Computed values

We ran r2SCAN on HSE06 geometries on a B–Ga defect pair (B(Ga)–Gaᵢ) in GaN (gallium(III) nitride) (charge 0, spin 1/2, about Cs symmetry, nucleus: N with 4 Ga at 1.92 to 1.96 Å, 3.92 Å from the atom with the most spin, mean of 2 alike) and found that its e²Qq/h (¹⁴N) is -0.54 MHz and its ∫(ρ↑ − ρ↓) dV over the atom's Voronoi cell is 0.036 electrons.

We ran PBEsol ΔSCF on r2SCAN+rVV10 geometries on a C atom (in C2H6N; bonded to 3 H and N; one of 2 alike) of the adsorbed product of the step Ti(NMe2)4 → Ti(NMe2)3* + NMe2* on bare Pt(111) (coverage 0.94 per nm²) (remark: its lab check passed, but had no case like this; the program warned about the relaxation's electronic state; the product may have lower forms) and found that its C 1s core-level binding energy (CLBE, Fermi-level reference, aligned to one measured peak) is 284.97 eV.

When Se-substituted polar orthorhombic ZrO₂ (Pca2_1) with Se on 3.12% of the anion sites (Zr₃₂O₆₂Se₂ supercell, cell shape and volume relaxed to zero stress) is calculated with DFT (PBEsol), the average clamped static dielectric constant is 29.2, the static dielectric constant along the long a axis at fixed strain is 24.8, the clamped static relative permittivity along b is 29.9 and the static dielectric constant along the polar c axis at fixed strain is 32.8.

We ran RPBE//r2SCAN+rVV10 on the reaction H2Se(g) → SeH* + H* (dissociative adsorption) at the two atoms of one dimer (bare Ge and bare Ge) on clean Ge(001) 2×1 (periodic surface cell, 2.56 nm²) (remark: r2SCAN+rVV10 missed its lab check on barriers) and found that its energy barrier measured from the adsorbed state is 0.23 eV, its transition state energy with respect to the isolated reactants is -0.08 eV and its backward reaction barrier is 1.12 eV.

We ran r2SCAN+rVV10 on Er-doped polar orthorhombic Hf₀.₅Zr₀.₅O₂ (Pca2₁) with Er on 6.25% of cation sites and charge-compensating vacancies on 1.56% of O sites (film orientation (111), biaxial strain -2%, one Hf₁₅Zr₁₅Er₂O₆₃ SQS, switching path: uniform, polar ↔ spacer layer swap) (remark: not checked against measurements) and found that its ferroelectric switching energy barrier is 44.7 meV per formula unit, its energy difference between the reversed and initial states at fixed dopant positions is 18.0 meV per formula unit, its half the switched polarization along c is 52.9 μC/cm2 and its spontaneous polarization P_s perpendicular to the film plane is 31.5 μC/cm2.

When a zero-bias junction of FE Hf₀.₅Zr₀.₅O₂(001) (Pca2_1) with O-terminated IrO₂(100) on both sides (8 cation planes thick, ordered alloy, rutile IrO2 strained to fit the film, abrupt single-domain model, polarization counted from cubic fluorite, with 1/2 O added and 1/2 H added for each outermost cation at its top interface, polarized toward the top interface, planes counted from the interface that the polarization points away from) is calculated with r2SCAN+rVV10 (remark: not checked against measurements), the average atoms-in-molecules (AIM) charge per cation in cation layer 7 is 2.67 e and the average atoms-in-molecules (AIM) charge per cation in cation layer 8 is 2.64 e.

When an O atom (bonded to 2 Ga and 1 Zn at 1.81 to 2.08 Å) in a-GaZnO (Ga:Zn = 5:1) (pristine structure from quench run 6) is calculated with HSE06 on r2SCAN geometries (remark: such values missed their lab check; a learned potential made the glass), the ¹⁷O NMR quadrupolar coupling parameter C_Q is 4.83 MHz.

When an In atom (bonded to 6 O; 3.93 Å from the defect) at an O vacancy holding one H (charge +1; as H on metal; the missing O was bonded to 2 In and 2 Zn; nearest metals Zn at 2.0 Å, In at 2.1 Å, Zn at 2.1 Å, In at 2.5 Å and Zn at 2.9 Å) in a-InZnO (In:Zn = 1:2) is calculated with HSE06 on r2SCAN geometries (remark: such values missed their lab check, which had only other elements; a learned potential made the glass), the ¹¹⁵In NQCC (C_Q) is 103 MHz.

We ran DFT (r2SCAN) on V_Si near the polar-face nitrided SiO₂–4H-SiC interface (3.8 Å into the 4H-SiC from interface 2, the C face, (000-1), of 4H-SiC against nitrided SiO2, at a site bonded to 4 C, Fermi level at the VBM of 4H-SiC, against Si) (remark: one site in one model; the defect moves or rebonds away from this site; not checked against measurements) and found that its E^f (q = 0) is 7.31 eV.

We ran DD-r2SCAN on Sc substituting for La (ScLa) in hexagonal lanthana (net magnetization 1 μB (q = +1), 0 μB (q = 0)) (remark: the host also self-traps holes; such barriers missed their lab check, and real ones can be far lower) and found that its ΔE_b for h⁺ capture (Marcus), initial charge state 0 is 0.00 eV.

When the reaction Cu(py)* + Br* → Cu vacancy + CuBr(py)(g) (py = pyridine) at a top Cu atom (originally bonded to 3 Br) on CuBr(110) (1.78 nm² cell) is calculated with RPBE//r2SCAN+rVV10 (remark: not checked against measurements; the whole slab distorted, so it may not be the real surface), the ΔE_des of the etch product is 0.13 eV.

When the etch reaction W(s) + 4 CO(g) → W(CO)4(g) of W(s) in Im-3m is calculated with r2SCAN+rVV10 (remark: not checked against measurements), the overall energy of reaction per atom etched is -0.81 eV.

We ran LAK on r2SCAN geometries on an H atom (of a hydroxyl; nearest O at 0.974 and 2.34 Å; its O has In at 2.11 Å (which has 6 O), In at 2.20 Å (6 O), In at 2.33 Å (6 O)) at interstitial H (charge +1; as a hydroxyl; nearest metals In at 2.5 Å, In at 2.6 Å, In at 2.6 Å, In at 3.0 Å and In at 3.4 Å) in amorphous In₂O₃ (remark: such values missed their lab check, which had only other elements; a learned potential made the glass) and found that its C_Q (e²qQ/h) of ²H is 0.273 MHz and its quadrupolar asymmetry parameter η_Q is 0.05.

When an O atom (bonded to 4 Zn at 1.96 to 2.00 Å) (the lower in coupling of 2 such) in amorphous Ga-Zn oxide (Ga:Zn = 1:5) (defect-free, quenched sample 4) is calculated with HSE06 on r2SCAN geometries (remark: such values missed their lab check; a learned potential made the glass), the ¹⁷O NMR quadrupolar coupling parameter C_Q is -1.81 MHz.

When a shorted capacitor of wurtzite Ga0.67Sc0.33N (0001) between Au(111) electrodes (8 cation planes thick, ordered alloy with zigzag chains of the rarer cation, fcc Au strained to fit the film, abrupt single-domain model, at the interface that the polarization points away from) is calculated with r2SCAN+rVV10 (remark: not checked against measurements), the 2D density of N(film)···Au(electrode) close contacts is 10.6 per nm², the minimum distance between N in the film and Au in the electrode is 2.20 Å, the mean separation of film N and electrode Au atoms in contact across the interface is 2.25 Å, the 2D density of Sc(film)···Au(electrode) close contacts is 3.5 per nm², the minimum distance between Sc in the film and Au in the electrode is 2.87 Å and the mean separation of film Sc and electrode Au atoms in contact across the interface is 2.87 Å.

When the band of the Si-O stretch of O bonded to Hf and Si (mixed with the C-C stretch of CH3 bonded to C; the higher in wavenumber of 2 such; 2 modes per cell) at the reacting site after the step O-H* + (O)2Hf(NEtMe)2* → (O)3Hf(NEtMe)* + HNEtMe (earlier: Hf(NEtMe)4 binds at O-H and loses NEtMe as HNEtMe, then the grafted group loses NEtMe as HNEtMe to another O-H) on amorphous SiO₂ surface model (OH coverage = 4.1 nm⁻²) (supercell cross-section 1.5 nm²) is calculated with rev-vdW-DF2 (remark: one small patch, and a learned potential made the glass; the product may have lower forms), the mean length of the bonds involved in the stretch is 1.610 Å.